HSE06 run on Pd3P2S8 (P-3m1), interstitial S finished: transition level above valence band (+2/+1) = 0.08 eV, transition level below conduction band (+2/+1) = 2.51 eV, transition level above valence band (+1/0) = 0.51 eV, transition level below conduction band (+1/0) = 2.08 eV, transition level above valence band (0/-1) = 2.40 eV, transition level below conduction band (0/-1) = 0.20 eV